Calculated properties

(101)-oriented alpha-cristobalite SiO2 with 4.9 Q3 Si-OH surface sites per nm², band of the bend of OH bonded to Si (mixed with the Si-O stretch of OH bonded to Si; motion of the slab's own bonds; 2 modes per cell) at the reacting site before the step O-H* + Mo(NtBu)2(NMe2)2 → O-Mo(NtBu)2(NMe2)* + HNMe2, 1.6 nm² surface cell | PBEsol (remark: not checked against measurements) | out-of-plane IR intensity per cell: 17 km/mol